Formula	Symmetry	Case	Theory	Remark	Result
initially clean Ge(100)-p(2×2) (asymmetric dimers) with 3.1 HF/nm² added	-	recoil ejection of H from the surface, PKA: H with 1 H–Ge bond to the surface, depth from topmost atom: 0.12 Å, direction: outward normal, cell: 1.28 nm², temperature: 0 K	r2SCAN molecular dynamics	this method missed its lab check on differences between elements' cohesive energies; from the kinematics of one elastic head-on hit from behind, so not a sputtering threshold	He ion energy required to give the threshold recoil in a head-on elastic collision 5.02 eV; Ne ion energy required to give the threshold recoil in a head-on elastic collision 17.8 eV; Ar ion energy required to give the threshold recoil in a head-on elastic collision 33.6 eV; Kr ion energy required to give the threshold recoil in a head-on elastic collision 68.7 eV; Xe ion energy required to give the threshold recoil in a head-on elastic collision 107 eV; threshold electron energy for knock-on ejection 1.48 keV
gaseous Fe(C8H13O3)3 (C8H13O3 has SMILES CC([O-])=CC(=O)OC(C)(C)C)	-	from the solid, SG P21/c, 4 formula units in the primitive cell	r2SCAN on an unrelaxed geometry taken from a crystal	-	energy of the S = 3/2 state relative to the S = 5/2 state 97 kJ mol⁻¹; energy of the S = 1/2 state relative to the S = 5/2 state 101 kJ mol⁻¹
silicon dangling bond (three carbon neighbors) with added chlorine near the interface between Al2O3 and the (0001) face of 4H-SiC	-	0.9 Å into the 4H-SiC from its (0001) silicon-face interface with Al2O3 (interface 1)	HISS	one site in one model; the site was built around H, so may be tight; a lower structure may be missing; not checked against measurements	binding energy Eb referenced to an isolated Cl atom, positive for a bound state, with the defect charge unchanged at 0 2.79 eV; binding energy of Cl relative to the gas-phase atom (Fermi energy at the valence-band maximum of 4H-SiC, positive if favourable) 0.82 eV; binding energy with respect to free atomic chlorine for a mid-gap Fermi level in 4H-SiC (positive means favourable) 2.66 eV; binding energy relative to an isolated Cl atom with the Fermi level at the conduction band minimum of 4H-SiC (positive = bound) 2.12 eV
HfO2	Pca21	interstitial O next to interstitial O, charge +2, at a 3-fold site of O, C1 symmetry, local vibrational mode: the 3rd highest of 3, mainly a stretch of O-O	RPBE at r2SCAN's lattice	its lab check passed, but had no case like this	harmonic vibrational wavenumber 795 cm-1
gas-phase electron–NbF5(PH3) collision process yielding the NbF4(PH3)⁺ fragment ion, a neutral F atom and 2 free electrons	-	-	CCSD(T)//ωB97X-D3(BJ)	not checked against measurements	thermodynamic energy threshold E_thr at 0 K 12.67 eV
non-crystalline In-Zn oxide of metal composition In:Zn = 1:2	-	In atom (bonded to 4 O; to 5 O without the defect; 2.75 Å from the defect) at an O vacancy holding one H (charge +1; as H on metal; the missing O was bonded to 2 In and 2 Zn; nearest metals Zn at 1.9 Å, In at 2.3 Å, Zn at 2.6 Å, In at 2.7 Å and Zn at 3.1 Å)	DFT (r2SCAN)	such values missed their lab check, which had only other elements; a learned potential made the glass	¹¹⁵In quadrupolar coupling constant C_Q -106 MHz; quadrupolar asymmetry 0.59
amorphous oxide with a metal composition of In:Ga:Zn = 2:1:2	-	Zn atom (bonded to 4 O; 2.36 Å from the defect) at interstitial H (charge -1; as a hydroxyl; nearest metals Ga at 2.3 Å, Zn at 2.4 Å, In at 2.9 Å, Zn at 3.1 Å and In at 3.3 Å)	LAK on r2SCAN geometries	such values missed their lab check; a learned potential made the glass; the structure isn't a minimum in HSE06; metals trap two of the electrons, and in HSE06 such forms are almost never as stable as charge +1; includes a lasting rearrangement of the glass; the sign means little, as η is near 1	⁶⁷Zn quadrupolar coupling constant C_Q -10.2 MHz
Al diffusion along the coincidence interface of Rh(111) with Al-terminated α-Al2O3(0001)	-	periodic interface cell with 3:1 surface cells, 30° between the lattices, Al2O3 strain -2.2% × -2.2%	DFT (r2SCAN)	this method missed its lab check; an idealized interface; the cell's two interfaces act on each other across the thin layer	migration energy of the Al–vacancy pair on Rh sites along [-101] 1.53 eV; migration energy of the Al–vacancy pair on Rh sites along [1-21] 1.53 eV; Em^[-101] (Al interstitial/interstitialcy) 1.69 eV; Em^[1-21] (Al interstitial/interstitialcy) 1.69 eV
SiO2/4H-SiC stack with (0001) and (000-1) interfaces	-	added C atom (bonded to 1 C at 1.37 Å and 2 Si at 1.77 to 1.79 Å; 6.8 Å into the 4H-SiC from the interface at the Si face (0001) of 4H-SiC) at interstitial C (charge 0; spin moment 2 μB; 6.8 Å into the 4H-SiC from the interface at the Si face (0001) of 4H-SiC) in a stack	r2SCAN ΔSCF on HSE06 geometries	atoms' shifts narrowly missed their lab check; one small model of the interface; the mean of any spin-split line	EB(C 1s) − ⟨EB⟩(C 1s inside defect-free 4H-SiC) -0.40 eV
elementary step CH3CH2I* → CH2CH2I* + H* on CH2CHCH2-covered Ru(0001) with 2.9 preadsorbed CH2CHCH2 per nm²	-	lateral cell area: 1.02 nm²	harmonic transition-state theory on rev-vdW-DF2	this method missed its lab check on clean surfaces' barriers	log₁₀ of the forward rate constant kf (s⁻¹) at 200 °C 3.8; log₁₀ of the forward rate constant kf (s⁻¹) at 300 °C 5.3; log₁₀ of the forward rate constant kf (s⁻¹) at 400 °C 6.3
diamond cubic Si	Fd-3m	As on Si's site next to As on Si's site, net spin 0 μB at charge +2 and 1 μB at charge +1	DFT (r2SCAN)	the pair isn't bound at some charges; this method missed its lab check	(2+/+) charge transition level above the VBM 0.25 eV; (2+/+) charge transition level below the CBM 0.52 eV
wurtzite ZnO with Be on 25% of the cation sites	-	(0001) film at -2% biaxial strain, one quasi-random Zn36Be12O48 cell, uniform polarization reversal through the layered hexagonal structure	DFT-LDA	the same calculation in r2SCAN+rVV10 missed its lab check; real films switch at far lower fields	forward intrinsic coercive field (maximum-slope estimate from the switching path) 44.8 MV/cm; intrinsic coercive field from max. dE/dP along the path, backward switching 47.2 MV/cm
tetragonal (P4mm) KNbO3(001) sandwiched between SrO-terminated SrMoO3(001) electrodes under short-circuit conditions	-	17 cation planes thick, ending in NbO2, cubic perovskite SrMoO3 strained to fit the film, started as one domain	r2SCAN+rVV10	not checked against measurements	lowest eigenvalue of the in-plane strain tensor of the electrode matched to the film (tension positive) -0.3 %; first principal strain ε1 of the electrode lattice-matched to the film (tension positive) -0.3 %
Cl on N's site beside Cl on N's site in free-standing monolayer h-BN	-	-	rev-vdW-DF2	the same atoms are lower as another defect; the conduction band edge is a weakly bound state; such values missed their lab check	(0/-) charge transition level below the CBM 0.56 eV
non-crystalline In-Zn oxide of metal composition In:Zn = 1:3	-	Zn atom (bonded to 4 O; 3.99 Å from the defect) at an O vacancy holding one H (charge -1; as H on metal; the missing O was bonded to 1 In and 3 Zn; nearest metals In at 1.5 Å, Zn at 1.8 Å, Zn at 1.9 Å, Zn at 2.2 Å and In at 3.3 Å)	DFT (r2SCAN)	not checked against measurements; a learned potential made the glass; it may ionize in a larger cell; metals trap two of the electrons, and in HSE06 such forms are almost never as stable as charge +1; without the cell's charged background, about 0.2 eV higher per unit of positive charge; with the core hole its sign may differ	initial-state zinc 1s core-electron binding energy minus its mean value in the film without defects 0.05 eV; Zn 1s binding energy shift in the initial-state approximation, relative to the same atom without the defect -0.12 eV
fluorinated wurtzite-phase ZnO(10-10) carrying 11.9 F/nm²	-	surface O atom (bonded to 4 Zn; 1.6 Å below the adsorbate-free surface's top heavy atom) beside reacted HCl (split into Cl (on Zn) and H (on O)), 0.75 nm⁻² coverage	r2SCAN ΔSCF on r2SCAN+rVV10 geometries	its lab check passed, but had no case like this; the surface is metastable, as it has a lower form; other products may be lower	O 1s core-level binding energy (CLBE, from the surface's pre-adsorption vacuum level, aligned to one measured peak) 537.38 eV; O 1s CLS relative to the substrate component 0.21 eV; O 1s XPS shift due to initial-state effects, measured from the substrate's own peak -0.03 eV; relaxation contribution to the O 1s chemical shift with respect to the substrate peak 0.24 eV
molybdenum disilicide	No. 139	freestanding 2.04-nm-diameter nanowire oriented along the [100] direction, wire stoichiometry Mo26Si52, 78 atoms in the 1D unit cell	PBEsol on rescaled r2SCAN geometries	functionals differ widely on its moments; its moments gain little, and may vanish with more k-points	largest atomic moment, m_max 0.00 μB
bare Ti(0001)	-	ordered monolayer of the carboxylic acid C11H5F17O2 (R-COOH → RCOO* + ½ H2, R = 1H,1H,2H,2H-perfluorodecyl), 3.37 molecules per nm², 1 per cell	rev-vdW-DF2	this kind of calculation missed its lab check; r2SCAN+rVV10's magnetism here may be an artefact; such changes were mostly too negative; a carboxylate has bent over, and binds through its carbon too; without spin, though the layer may be magnetic	work-function modification Δϕ due to the coating 0.30 eV
gaseous Zn(NMe2)	-	name: (dimethylamido)zinc	B2GP-PLYP-D3(BJ)//ωB97X-D3(BJ)	not checked against measurements; the ion is at best metastable	first adiabatic ionization energy 7.25 eV
P substituting for Si at the (111) twin boundary in MnP-type NiSi	-	0.88 solute atoms per nm²	RPBE	not checked against measurements	energy of segregation from the same kind of site in bulk NiSi to the most stable site (negative if bound) -0.35 eV
an O vacancy near the interface of orthorhombic HfO2(100) on amorphous SiO2	-	5.8 Å into the orthorhombic HfO2 from interface 1, total charge +1, reaction: H in the O vacancy → the vacancy + H on a nearby anion	HSE06 + transition-state theory with a kT/h prefactor	one path at one site in one model; not checked against measurements	log10 of the forward rate constant (s⁻¹) from the ZPE-corrected barrier at 125 °C -23.8; log10 of the forward rate constant (s⁻¹) from the ZPE-corrected barrier at 400 °C -8.6
surface reaction Al(CH3)_ad → Al_ad + CH3_ad on Pt(111)	-	-	r2SCAN+rVV10//rev-vdW-DF2	this method puts whole depositions too far uphill	reaction energy at infinite separation of the adsorbed species 0.56 eV
substrate-free ZrO2 film with a thickness of 6 cation layers, cut parallel to the (001) plane of the polar Pca21 crystal	-	Ps ∥ c, 1×2, 2 OH⁻ added on the face the polarization points toward and 2 H⁺ on the opposite face, 1 Ta for Zr with 1 N for O per 53 Å² cell, dopants in the first cation layer at the face the polarization points toward	PBEsol on r2SCAN+rVV10 geometries	not checked against measurements; includes a lasting rearrangement of the host	ΔE_sol for host + monoclinic TaON → doped host + monoclinic ZrO2 -0.592 eV per Ta
amorphous In-Ga oxide (In:Ga = 2:1)	-	O atom (bonded to 4 In; 3.57 Å from the defect) at an O vacancy holding one H (charge +1; as H on metal; the missing O was bonded to 2 In and 2 Ga; nearest metals Ga at 1.8 Å, In at 2.2 Å, Ga at 2.3 Å, In at 2.4 Å and Ga at 3.4 Å)	DFT (r2SCAN)	such values missed their lab check; a learned potential made the glass; the structure isn't a minimum in HSE06	¹⁷O quadrupole coupling constant (C_Q) -2.78 MHz; quadrupolar asymmetry 0.74
amorphous oxide with a metal composition of In:Ga:Zn = 3:2:1	-	O atom (bonded to 2 In, 1 Ga and 1 Zn; 2.83 Å from the defect) at interstitial H (charge -1; as a hydroxyl; nearest metals In at 2.6 Å, Zn at 2.6 Å, In at 2.7 Å, Ga at 2.8 Å and Ga at 3.0 Å)	LAK on r2SCAN geometries	such values missed their lab check; a learned potential made the glass; it may ionize in a larger cell; metals trap two of the electrons, and in HSE06 such forms are almost never as stable as charge +1	¹⁷O quadrupole coupling constant (C_Q) -2.19 MHz
uncovered, distorted (100) face of TaN in its cubic phase	-	surface Ta atom (bonded to 5 N, and to Cl of the adsorbate; 0.6 Å below the adsorbate-free surface's top heavy atom; one of 2 alike) beside intact adsorbed SiH2Cl2, 0.65 nm⁻² coverage	r2SCAN ΔSCF on r2SCAN+rVV10 geometries	its lab check passed, but had no case like this; the thin slab distorts; the surface is metastable, as it has a lower form; the slab is probably too thin, so it may be 0.4 eV off; its calibration, in a metal, may not carry over; at best metastable, as a reacted form is lower	Ta 4f7/2 binding energy (referenced to the Fermi level, calibrated to one measured line) 23.91 eV
(0001) surface of β-Si3N4 with 6.0 NH2 nm⁻² and 6.0 NH nm⁻²	-	etch step (*N)2(*NH)SiF + HF(g) → (*N)2SiF2···*NH2 (HF adding across the Si-N back bond (to *NH), with a neighbouring group of the surface as the proton's relay), A = 1.50 nm² per surface cell	HSE06-D3(BJ)//r2SCAN+rVV10	not checked against measurements	binding energy of the reactant on the surface before reaction (negative if bound) -0.72 eV
SiO2/Si(001) stack	-	Si atom (bonded to 1 O at 1.63 Å, 1 F at 1.77 Å and 2 Si at 2.32 Å; bonded to the added F; 1.1 Å into the Si from the interface) at a regular Si-Si bond with added F (charge +1; 0.2 Å into the amorphous SiO2 from the interface) in a stack	HSE06 ΔSCF	atoms' shifts narrowly missed their lab check; one small model of the interface; the frozen core made Si's shifts 12% too large in test molecules	Si 2p binding energy shift with respect to the same atom without the defect 1.95 eV
cobalt monosilicide	No. 198	freestanding 1.75-nm-thick (100)-oriented thin film, 32 atomic layers, Co/Si termination on both surfaces, each cut 0.87 Å above the next Co/Si layer, ordered N adlayer on the top surface at 5.2 atoms/nm², T = 300 K, transport along the higher-conductance in-plane <100> direction, projected onto atomic spheres	DFT (r2SCAN)	magnetic here, unlike the bulk, perhaps spuriously; functionals differ widely on its moments	ballistic conductance fraction on the N adatoms 1.0 %; ballistic conductance projected onto layer 1 from the top (Co), normalised to the total 4.2 %; ballistic conductance projected onto layer 2 from the top (Si), normalised to the total 0.3 %; ballistic conductance projected onto layer 3 from the top (Si), normalised to the total 0.4 %; ballistic conductance projected onto layer 4 from the top (Co), normalised to the total 6.6 %; ballistic conductance projected onto layer 5 from the top (Co), normalised to the total 6.6 %
reaction Si2H6* + Cl* → SiH3SiH2* + HCl* on Ni-terminated δ-Ni2Si(100) (axes b < a < c) precovered with 5.7 Cl per nm²	-	lateral cell area: 1.05 nm²	r2SCAN+rVV10//rev-vdW-DF2	the same calculation in rev-vdW-DF2 missed its lab check on clean surfaces' barriers	ΔΔE_TS (covered − clean, each vs. gas phase) 2.21 eV
interstitial hydrogen near the interface between amorphous SiO2 and monolayer MoS2	-	depth 0.4 Å in 1L-MoS2 (from interface 1), 1 O neighbours at q = +1, 1 S neighbours at q = -1	TASK	one site in one model; includes a wider rearrangement of the stack; its depth differs with its charge; the same calculation in HSE06 missed its lab check	trap energy above the valence band of 1L MoS2, +1/-1 transition 1.49 eV
the aqueous cleavage of the Si-O bond of Si(CH3)(OH)2-OSiH3 (a cluster model of a low-k organosilicate) by OH⁻	-	6 further explicit waters, etchant at 1 mol/L, associative path	ωB97M-V/SMD//B3LYP-D4	this method missed its lab check	electronic energy of the pre-reaction complex with respect to the separated reactants -83.1 kJ mol⁻¹; ΔE_elec of TS1 (Si-O formation) vs. separated reactants -27.4 kJ mol⁻¹; electronic energy of the intermediate adduct with respect to the isolated reactants -56.2 kJ mol⁻¹; electronic energy of TS2 (Si-O bond cleavage) relative to the separated reactants -42.5 kJ mol⁻¹; ΔE_elec of the product complex vs. separated reactants -83.5 kJ mol⁻¹